Relaxed structures from a DFT study of interstitial Li at the 30° Shockley partial in C (Fd-3m)

They can include metastable forms and reference structures, such as a clean host or a free molecule. Learned potentials proposed many of the starting structures, and made any amorphous part.

The defect in the dipole's cell (C576Li, charge -1), relaxed in r2SCAN:
577
Lattice="13.4648 -12.3769 0.6472 12.7765 12.3769 -0.4994 0 0 10.0687" pbc="T T T"
C 7.856 5.919 -0.176
C 10.812 3.853 -0.058
C 16.619 4.383 -0.079
C 12.255 5.91 -0.054
C 16.609 5.914 -0.089
C 9.328 6.431 -0.109
C 13.71 6.422 -0.05
C 18.053 6.432 -0.132
C 9.342 7.983 -0.089
C 9.4 1.784 -0.025
C 13.773 1.801 0.008
C 10.846 2.311 -0.019
C 15.209 2.321 -0.015
C 15.179 3.861 -0.047
C 12.266 4.369 -0.046
C 13.719 7.962 -0.035
C 10.819 8.488 -0.04
C 15.17 8.472 -0.045
C 10.861 10.031 0.011
C 15.194 10.011 -0.008
C 12.334 10.547 0.035
C 8.115 -0.292 0.132
C 12.396 -0.261 0.081
C 9.506 0.238 0.074
C 8.14 -1.854 0.204
C 18.374 -4.366 0.307
C 6.735 -3.942 0.309
C 6.734 -2.455 0.301
C 5.278 -4.428 0.371
C 19.853 -3.85 0.385
C 19.845 -2.314 0.39
C 3.851 -1.858 0.467
C 21.417 -1.793 0.628
C 3.886 -0.28 0.559
C 2.507 0.252 0.623
C 2.629 1.817 0.741
C 25.889 -0.262 0.767
C 24.474 0.266 0.804
C 4.129 2.318 0.804
C 21.573 -0.197 0.907
C 4.16 3.864 0.863
C 21.67 2.39 0.994
C 21.681 3.913 1.007
C 5.642 4.359 0.977
C 7.122 6.443 1.048
C 20.228 1.923 1.122
C 8.606 3.844 1.139
C 18.781 4.425 1.113
C 18.777 5.939 1.108
C 6.025 -0.436 1.2
C 7.182 1.746 1.154
C 15.941 1.814 1.248
C 8.637 2.296 1.186
C 17.367 2.346 1.204
C 13.001 3.855 1.222
C 17.345 3.883 1.171
C 10.069 4.366 1.178
C 14.447 4.372 1.212
C 10.062 5.913 1.168
C 14.436 5.909 1.203
C 11.527 6.425 1.199
C 15.883 6.424 1.183
C 11.54 7.969 1.219
C 15.888 7.956 1.193
C 13.003 8.48 1.235
C 14.568 -0.254 1.332
C 18.879 -0.196 1.342
C 7.346 0.204 1.35
C 11.655 0.252 1.33
C 15.994 0.268 1.307
C 11.591 1.796 1.264
C 13.033 2.314 1.256
C 13.039 10.023 1.278
C 14.496 10.538 1.279
C 11.753 -10.541 1.385
C 13.208 -10.027 1.386
C 13.239 -8.484 1.429
C 14.701 -7.974 1.445
C 11.786 -4.375 1.449
C 13.231 -3.859 1.439
C 13.196 -2.317 1.405
C 10.286 -1.815 1.415
C 14.637 -1.799 1.396
C 10.225 -0.271 1.358
C 10.349 -7.959 1.469
C 10.352 -6.427 1.479
C 14.711 -6.43 1.464
C 11.799 -5.913 1.459
C 16.174 -5.918 1.495
C 16.164 -4.371 1.485
C 8.884 -3.882 1.494
C 17.627 -3.85 1.526
C 8.859 -2.345 1.462
C 17.591 -2.302 1.479
C 6.008 -1.908 1.549
C 19.052 -1.767 1.531
C 20.225 0.468 1.503
C 19.117 -6.452 1.62
C 7.453 -5.934 1.559
C 7.449 -4.415 1.554
C 20.598 -4.372 1.694
C 4.556 -3.914 1.655
C 4.572 -2.391 1.67
C 22.084 -3.874 1.807
C 4.738 0.214 1.793
C 22.125 -2.327 1.876
C 23.625 -1.82 1.929
C 1.79 -0.27 1.864
C 0.376 0.259 1.9
C 23.755 -0.254 2.049
C 22.372 0.281 2.123
C 4.864 1.766 2.058
C 22.392 1.86 2.201
C 6.384 2.248 2.303
C 6.384 3.824 2.286
C 20.957 4.426 2.291
C 7.857 5.917 2.343
C 19.502 2.46 2.369
C 19.497 3.947 2.355
C 7.858 4.355 2.357
C 16.617 4.386 2.44
C 16.608 5.918 2.429
C 9.329 6.43 2.41
C 18.052 6.441 2.387
C 9.343 7.981 2.431
C 18.113 0.292 2.544
C 9.392 1.783 2.495
C 13.772 1.802 2.526
C 18.091 1.856 2.462
C 10.843 2.309 2.5
C 15.207 2.323 2.503
C 10.81 3.852 2.46
C 15.178 3.863 2.471
C 12.265 4.368 2.472
C 12.255 5.91 2.464
C 13.711 6.423 2.467
C 13.721 7.964 2.483
C 10.819 8.487 2.479
C 15.174 8.475 2.473
C 10.861 10.03 2.532
C 15.206 10.016 2.508
C 13.917 -10.549 2.631
C 12.399 -0.26 2.598
C 16.719 -0.24 2.587
C 9.466 0.24 2.605
C 13.828 0.258 2.578
C 12.332 10.546 2.554
C 11.051 -10.014 2.673
C 15.387 -10.034 2.655
C 11.07 -8.475 2.708
C 15.423 -8.491 2.705
C 12.52 -7.965 2.698
C 12.527 -6.426 2.713
C 13.98 -5.914 2.717
C 9.615 -4.386 2.74
C 13.968 -4.372 2.708
C 11.054 -3.864 2.708
C 15.421 -3.856 2.72
C 11.023 -2.325 2.675
C 15.383 -2.314 2.68
C 8.118 -1.834 2.726
C 12.457 -1.804 2.652
C 16.828 -1.786 2.688
C 8.023 -0.3 2.66
C 16.898 -7.987 2.754
C 8.181 -6.435 2.793
C 16.91 -6.435 2.773
C 9.626 -5.917 2.75
C 18.381 -5.924 2.841
C 18.379 -4.361 2.825
C 6.715 -3.897 2.832
C 6.7 -2.353 2.823
C 5.274 -4.415 2.891
C 19.858 -3.834 2.899
C 19.86 -2.265 2.885
C 3.886 -1.858 2.982
C 21.402 -1.777 3.119
C 3.991 -0.3 3.065
C 2.554 0.247 3.124
C 20.265 0.44 3.232
C 25.883 -0.262 3.289
C 21.593 -0.22 3.336
C 24.473 0.266 3.326
C 2.641 1.812 3.254
C 4.134 2.311 3.316
C 4.163 3.862 3.377
C 21.678 2.396 3.494
C 21.685 3.916 3.52
C 5.644 4.359 3.493
C 20.248 1.917 3.551
C 18.78 4.428 3.632
C 18.776 5.94 3.627
C 7.121 6.446 3.563
C 7.159 1.739 3.681
C 8.63 2.29 3.706
C 17.367 2.346 3.723
C 8.602 3.841 3.657
C 13.001 3.856 3.74
C 17.345 3.884 3.69
C 10.068 4.364 3.696
C 14.446 4.372 3.73
C 10.061 5.913 3.687
C 14.435 5.909 3.721
C 11.526 6.425 3.717
C 15.882 6.423 3.702
C 11.539 7.969 3.737
C 15.886 7.954 3.713
C 18.959 -0.197 3.777
C 11.657 0.253 3.84
C 15.987 0.267 3.827
C 11.592 1.797 3.78
C 15.94 1.814 3.767
C 13.033 2.315 3.773
C 13.003 8.48 3.752
C 13.039 10.023 3.794
C 14.497 10.538 3.794
C 11.754 -10.541 3.905
C 13.208 -10.026 3.905
C 13.239 -8.483 3.947
C 13.196 -2.317 3.923
C 10.287 -1.815 3.928
C 14.636 -1.799 3.914
C 10.231 -0.27 3.866
C 14.564 -0.254 3.851
C 7.269 0.202 3.935
C 10.351 -7.957 3.985
C 14.701 -7.972 3.963
C 10.353 -6.426 3.996
C 14.711 -6.428 3.981
C 11.799 -5.912 3.976
C 16.176 -5.916 4.012
C 11.786 -4.375 3.967
C 16.167 -4.367 4.001
C 8.885 -3.882 4.005
C 13.231 -3.859 3.957
C 17.633 -3.842 4.041
C 8.861 -2.345 3.974
C 17.603 -2.289 3.99
C 19.076 -1.737 4.023
C 19.117 -6.451 4.136
C 7.454 -5.933 4.067
C 7.449 -4.415 4.061
C 20.596 -4.364 4.207
C 4.551 -3.917 4.179
C 4.562 -2.398 4.208
C 5.982 -1.905 4.16
C 22.079 -3.867 4.321
C 22.112 -2.318 4.384
C 23.611 -1.816 4.444
C 1.797 -0.271 4.372
C 4.659 0.22 4.377
C 0.379 0.259 4.408
C 5.969 -0.433 4.524
C 23.722 -0.251 4.562
C 22.309 0.281 4.615
C 4.843 1.776 4.588
C 22.369 1.847 4.711
C 6.377 2.26 4.823
C 6.381 3.828 4.804
C 20.957 4.418 4.805
C 19.527 2.392 4.861
C 19.509 3.912 4.857
C 7.857 4.357 4.874
C 7.856 5.92 4.859
C 16.608 5.915 4.947
C 9.327 6.433 4.926
C 18.053 6.434 4.905
C 9.34 7.986 4.946
C 18.18 0.291 5.031
C 9.4 1.784 5.01
C 13.772 1.802 5.043
C 18.113 1.837 4.967
C 10.846 2.311 5.016
C 15.208 2.322 5.02
C 10.811 3.853 4.977
C 15.178 3.862 4.989
C 12.265 4.369 4.989
C 16.618 4.384 4.957
C 12.255 5.91 4.981
C 13.71 6.423 4.985
C 13.718 7.962 5.001
C 10.817 8.49 4.995
C 15.169 8.472 4.991
C 10.855 10.034 5.047
C 15.193 10.011 5.028
C 13.918 -10.55 5.146
C 12.394 -0.26 5.117
C 16.746 -0.237 5.083
C 9.506 0.238 5.109
C 13.825 0.258 5.096
C 12.33 10.548 5.07
C 11.04 -10.02 5.188
C 15.389 -10.036 5.17
C 11.066 -8.479 5.224
C 15.424 -8.492 5.221
C 12.518 -7.968 5.216
C 12.526 -6.427 5.23
C 13.98 -5.914 5.234
C 13.969 -4.372 5.225
C 11.053 -3.864 5.226
C 15.423 -3.854 5.236
C 11.02 -2.324 5.193
C 15.387 -2.311 5.194
C 8.14 -1.853 5.239
C 12.454 -1.804 5.169
C 16.836 -1.781 5.196
C 8.115 -0.292 5.167
C 16.899 -7.988 5.27
C 8.179 -6.436 5.309
C 16.91 -6.435 5.289
C 9.624 -5.918 5.268
C 9.613 -4.386 5.258
C 18.38 -4.357 5.339
C 6.734 -3.941 5.345
C 6.734 -2.455 5.336
C 18.381 -5.922 5.356
C 5.278 -4.428 5.408
C 19.855 -3.826 5.41
C 19.86 -2.249 5.388
C 3.851 -1.858 5.502
C 21.386 -1.768 5.633
C 3.885 -0.28 5.595
C 2.506 0.252 5.659
C 25.879 -0.262 5.802
C 21.531 -0.217 5.849
C 24.459 0.266 5.838
C 2.629 1.817 5.777
C 4.129 2.318 5.838
C 4.16 3.865 5.898
C 20.239 0.411 5.982
C 21.666 2.378 6.01
C 21.679 3.903 6.036
C 5.642 4.361 6.011
C 20.244 1.87 6.083
C 18.787 4.409 6.143
C 18.78 5.929 6.141
C 7.12 6.448 6.079
C 6.025 -0.436 6.235
C 7.182 1.746 6.189
C 8.637 2.296 6.221
C 17.378 2.339 6.232
C 8.606 3.844 6.173
C 17.351 3.876 6.203
C 10.069 4.367 6.213
C 14.448 4.371 6.247
C 10.061 5.915 6.203
C 14.436 5.909 6.239
C 11.525 6.426 6.234
C 15.884 6.423 6.219
C 15.888 7.955 6.229
C 18.958 -0.202 6.3
C 16.001 0.268 6.333
C 11.591 1.796 6.299
C 15.948 1.812 6.279
C 13.034 2.314 6.291
C 13.001 3.855 6.258
C 11.537 7.971 6.253
C 13.001 8.481 6.27
C 13.036 10.024 6.313
C 14.493 10.538 6.314
C 11.746 -10.544 6.42
C 13.204 -10.028 6.421
C 13.197 -2.317 6.439
C 14.638 -1.798 6.428
C 10.225 -0.271 6.393
C 14.572 -0.254 6.364
C 7.346 0.204 6.385
C 11.655 0.252 6.366
C 13.237 -8.485 6.463
C 10.346 -7.963 6.502
C 14.7 -7.974 6.48
C 10.351 -6.43 6.513
C 14.711 -6.429 6.498
C 11.798 -5.914 6.493
C 16.175 -5.917 6.529
C 11.786 -4.376 6.484
C 16.167 -4.368 6.517
C 8.884 -3.883 6.529
C 13.231 -3.859 6.473
C 8.859 -2.345 6.497
C 17.601 -2.29 6.501
C 10.286 -1.815 6.45
C 19.065 -1.737 6.526
C 7.454 -5.938 6.593
C 7.449 -4.418 6.589
C 17.63 -3.842 6.555
C 6.008 -1.908 6.584
C 19.117 -6.449 6.653
C 20.594 -4.361 6.72
C 4.556 -3.915 6.691
C 4.572 -2.392 6.706
C 22.076 -3.862 6.837
C 4.738 0.214 6.828
C 22.106 -2.31 6.896
C 1.785 -0.27 6.898
C 0.368 0.259 6.935
C 23.608 -1.813 6.963
C 23.72 -0.252 7.084
C 22.318 0.279 7.126
C 4.864 1.767 7.093
C 22.367 1.841 7.226
C 6.384 2.249 7.337
C 6.384 3.825 7.32
C 20.956 4.411 7.322
C 19.521 2.399 7.389
C 19.507 3.907 7.379
C 7.857 4.356 7.391
C 7.856 5.921 7.375
C 9.327 6.434 7.443
C 18.056 6.432 7.421
C 18.154 0.292 7.542
C 9.392 1.783 7.53
C 18.11 1.84 7.484
C 10.843 2.309 7.534
C 15.213 2.321 7.536
C 10.81 3.852 7.494
C 15.181 3.86 7.505
C 12.265 4.368 7.506
C 16.622 4.381 7.472
C 12.255 5.91 7.498
C 16.61 5.914 7.463
C 13.711 6.423 7.502
C 9.339 7.988 7.462
C 13.72 7.964 7.517
C 10.816 8.491 7.513
C 15.174 8.475 7.507
C 15.206 10.016 7.542
C 12.402 -0.26 7.633
C 16.741 -0.238 7.602
C 9.467 0.24 7.64
C 13.834 0.258 7.612
C 13.777 1.801 7.56
C 10.855 10.035 7.564
C 12.327 10.548 7.588
C 13.912 -10.55 7.665
C 11.036 -10.021 7.705
C 15.385 -10.034 7.689
C 11.063 -8.481 7.741
C 15.422 -8.491 7.739
C 12.516 -7.969 7.732
C 12.525 -6.428 7.747
C 13.968 -4.372 7.741
C 11.054 -3.866 7.742
C 11.023 -2.326 7.71
C 15.385 -2.312 7.709
C 12.458 -1.804 7.686
C 16.829 -1.783 7.708
C 8.023 -0.3 7.694
C 16.897 -7.987 7.788
C 8.181 -6.445 7.826
C 16.909 -6.435 7.807
C 9.625 -5.922 7.784
C 13.979 -5.914 7.751
C 9.615 -4.389 7.775
C 15.422 -3.856 7.752
C 8.118 -1.835 7.761
C 18.38 -5.923 7.873
C 5.276 -4.42 7.925
C 18.378 -4.359 7.855
C 6.715 -3.899 7.866
C 19.853 -3.83 7.925
C 6.701 -2.354 7.857
C 19.851 -2.259 7.895
C 3.886 -1.858 8.016
C 21.379 -1.766 8.15
C 3.99 -0.3 8.098
C 2.552 0.247 8.157
C 25.873 -0.261 8.324
C 2.64 1.812 8.287
C 21.522 -0.208 8.364
C 24.454 0.267 8.36
C 4.134 2.311 8.35
C 4.163 3.862 8.411
C 21.663 2.381 8.533
C 5.643 4.359 8.527
C 20.238 0.442 8.634
C 20.235 1.889 8.623
C 21.678 3.904 8.555
C 7.12 6.447 8.596
C 7.159 1.739 8.715
C 8.63 2.29 8.74
C 8.602 3.841 8.691
C 17.351 3.876 8.723
C 10.068 4.365 8.73
C 18.787 4.406 8.665
C 10.061 5.914 8.719
C 18.781 5.928 8.659
C 15.883 6.422 8.735
C 15.886 7.953 8.746
C 18.911 -0.181 8.775
C 11.593 1.796 8.814
C 15.949 1.812 8.8
C 13.035 2.314 8.806
C 17.376 2.34 8.752
C 13.002 3.855 8.774
C 14.448 4.371 8.763
C 14.436 5.908 8.755
C 11.526 6.425 8.751
C 11.538 7.97 8.769
C 13.002 8.481 8.785
C 13.039 10.024 8.827
C 14.497 10.538 8.827
C 11.743 -10.543 8.938
C 13.202 -10.027 8.939
C 14.64 -1.798 8.947
C 10.232 -0.27 8.9
C 14.574 -0.254 8.885
C 11.659 0.252 8.874
C 16.005 0.268 8.856
C 13.236 -8.485 8.981
C 10.346 -7.962 9.02
C 14.699 -7.973 8.997
C 10.351 -6.43 9.03
C 14.71 -6.429 9.015
C 11.798 -5.914 9.01
C 16.174 -5.918 9.046
C 11.786 -4.376 9.001
C 16.165 -4.37 9.035
C 8.885 -3.884 9.039
C 13.232 -3.859 8.99
C 8.861 -2.346 9.008
C 13.198 -2.317 8.957
C 17.587 -2.298 9.016
C 10.287 -1.816 8.962
C 19.026 -1.759 9.012
C 7.269 0.202 8.969
C 7.454 -5.94 9.101
C 7.449 -4.419 9.095
C 17.627 -3.848 9.072
C 19.116 -6.451 9.169
C 20.594 -4.364 9.238
C 4.552 -3.919 9.212
C 4.562 -2.399 9.241
C 5.983 -1.905 9.193
C 22.077 -3.864 9.355
C 22.112 -2.312 9.416
C 1.797 -0.27 9.404
C 4.659 0.22 9.411
C 0.378 0.259 9.44
C 23.612 -1.813 9.48
C 5.97 -0.433 9.557
C 23.721 -0.25 9.611
C 4.843 1.776 9.621
C 22.302 0.292 9.667
C 22.361 1.851 9.751
C 6.38 3.828 9.838
C 20.956 4.416 9.843
C 6.377 2.26 9.857
C 19.52 2.389 9.927
C 19.507 3.911 9.911
C 7.857 4.357 9.908
C 18.108 1.842 10.012
Li 20.075 -0.567 10.065
C 16.748 -0.24 10.135
C 13.828 0.257 10.129
C 18.164 0.299 10.084
C 13.917 -10.55 10.178
C 11.036 -10.019 10.225
C 15.388 -10.036 10.203
C 12.517 -7.968 10.25
C 11.02 -2.325 10.227
C 15.387 -2.312 10.23
C 12.456 -1.804 10.203
C 16.835 -1.785 10.235
C 11.064 -8.479 10.259
C 15.423 -8.493 10.254
C 16.898 -7.989 10.304
C 8.179 -6.437 10.344
C 12.525 -6.427 10.264
C 16.908 -6.437 10.323
C 9.624 -5.919 10.302
C 13.98 -5.914 10.268
C 9.613 -4.386 10.292
C 13.968 -4.372 10.259
C 11.053 -3.865 10.26
C 15.422 -3.856 10.271
C 18.379 -5.927 10.391
